DFT results

r²SCAN gives Hf on Al's site next to S on N's site in wurtzite AlN (space group P63mc) (in its lowest form at each charge) (remark: not checked against measurements) a relaxation volume (charge +1, Fermi level at the valence band top) of 20.8 Å³, a relaxation volume (charge +1, Fermi level at the conduction band bottom) of 27.5 Å³, a slope of the formation energy with tensile biaxial strain in the (001) plane (charge +1, Fermi level at the valence band top) of -382 meV/%, a slope of the formation energy with tensile strain under uniaxial stress along [100] (charge +1, Fermi level at the valence band top, minimum over orientations) of -156 meV/% and a slope of the formation energy with tensile strain under uniaxial stress along [100] (charge +1, Fermi level at the valence band top, maximum over orientations) of -127 meV/%.
DD-r²SCAN predicts that a nearest-neighbor Hf_Al–H_i pair in sapphire (aluminum oxide) (lowest-energy configuration for each charge state) (remark: not checked against measurements) has a relaxation volume (charge 0) of 12.7 Å³, a slope of the formation energy with tensile biaxial strain in the (001) plane (charge 0) of -460 meV/% and a slope of the formation energy with tensile strain under uniaxial stress along [100] (charge 0) of -162 meV/%.